formula & space group & case & functional & remark & result \\
\hline
orthorhombic La2AuCuSe4 & Pma2, orthorhombic & -3.6% biaxial strain in the (001) plane & DFT (PBEsol) & doubtful: the differences between the cells may be largely numerical noise or rounding & electron effective mass m* 0.41 mₑ \\
tetragonal NaMnBi & P4/nmm, tetragonal & +1.5% biaxial strain in the (110) plane & PBE0 & - & theoretical VBM–CBM gap 1.7 eV \\
trigonal Ga3P2As & P3m1, trigonal & +1.6% biaxial strain in the (0001) plane & CHGNet 0.3.0+D3(BJ) (machine-learned potential) & - & E(ε) − E(0) 2.903 meV per atom; average in-plane stress (tensile positive) 1.165 GPa \\
MoFePtNi & P4mm & - & WC & - & theoretical VBM–CBM gap 0.0 eV \\